First-principles data

Crystal; Symmetry; Case; Theory; Remark; Lowest stable charge state [e]
α-quartz GeO2; P3121; Gd on Ge's site; DD-RSH-CAM; "a further charge may be stable; this method missed its lab check"; -1
InAl3P4; P-43m; interstitial W, an ordered alloy; HSE06 hybrid DFT; "a lower state may be missing; this method missed its lab check"; 0.00
ferroelectric LiNbO3; R3c; Re on Nb's site; HSE06 hybrid DFT; "the carriers may be the host's own; a charge may not be stable; a further charge may be stable"; -4
sinoite (disilicon dinitride oxide); -; chlorine incorporated on the nitrogen sublattice; DD-RSH-CAM; "a charge may not be stable; the carriers may be the host's own"; -3
HfZrO4; P-1; Mn on Hf's site, an ordered alloy; DD-RSH-CAM; "a further charge may be stable; this method missed its lab check"; -2
paraguanajuatite (dibismuth triselenide); -; molybdenum incorporated on the bismuth sublattice; r²SCAN+rVV10 with HSE06 band edges; this method missed its lab check; 0.00
cubic Sc2O3; Ia-3; Au on Sc's site, on the 24d site with 6 O neighbours at a mean 2.12 Å; HSE06 hybrid DFT; -; -2
orthorhombic lead(II) zirconate; -; germanium incorporated on the zirconium sublattice; r²SCAN with HSE06 band edges; a further charge may be stable; -2
antimonselite (diantimony triselenide); -; bismuth incorporated on the selenium sublattice, Wyckoff position 4c, coordinated by 3 Sb at an average distance of 2.87 Å; r²SCAN+rVV10 with HSE06 band edges; "a further charge may be stable; this method missed its lab check"; -1
MgZn₇Se₈; F4̄3m, cubic; molybdenum incorporated on the zinc sublattice, ordered alloy, Wyckoff position 4b, coordinated by 4 Se at an average distance of 2.47 Å; HSE06 hybrid DFT; a charge may not be stable; -1
ZrSiO4; I41/amd; Rh on Zr's site; r²SCAN with HSE06 band edges; "a further charge may be stable; the carriers may be the host's own; a charge may not be stable"; -4
monoclinic As2Se3; P21/c; Re on As's site, on the 4e site with 3 Se neighbours at a mean 2.43 Å; HSE06 hybrid DFT; a lower state may be missing; -1
InAlP2; P-4m2; Ir on In's site; DD-RSH-CAM; -; -2
cubic dysprosium sesquioxide; -; iron interstitial; r²SCAN with HSE06 band edges; a lower state may be missing; -1
cristobalite-like germanium(IV) selenide; I4̄2d, tetragonal; platinum interstitial; DD-RSH-CAM; "a lower state may be missing; a charge may not be stable; a further charge may be stable; this method missed its lab check"; -4
GaAl₃P₄; P4̄3m, cubic; zinc interstitial, ordered phase of the alloy; r²SCAN with HSE06 band edges; "a further charge may be stable; a lower state may be missing; the guest may have taken a host atom's site"; 0.00
MgZnSe₂; P4̄m2, tetragonal; chlorine interstitial, ordered phase of the alloy; r²SCAN+rVV10 with HSE06 band edges; "a lower state may be missing; a further charge may be stable"; -1
tetraboron carbide (B₄C); Cm, monoclinic; silver interstitial; HSE06 hybrid DFT; "a lower state may be missing; the guest may have taken a host atom's site; this method missed its lab check"; -3
zinc-blende CdTe; F-43m; Pd on Cd's site; DD-RSH-CAM; a charge may not be stable; -2
B-ditantalum pentoxide; C2/c, monoclinic; platinum incorporated on the tantalum sublattice; HSE06 hybrid DFT; "a charge may not be stable; a further charge may be stable"; -5
In₃AlAs₄; P4̄3m, cubic; niobium incorporated on the aluminum sublattice, ordered phase of the alloy; HSE06 hybrid DFT; -; 0.00
rock salt lead monosulfide; -; rhodium incorporated on the lead sublattice; r²SCAN+rVV10 with HSE06 band edges; "a charge may not be stable; this method missed its lab check"; -3
zinc blende ZnTe; -; chromium interstitial; DD-RSH-CAM; "a lower state may be missing; the guest may have taken a host atom's site; this method missed its lab check"; -1
rhombohedral yttrium oxide fluoride; -; beryllium incorporated on the yttrium sublattice; HSE06 hybrid DFT; not checked against measurements; -1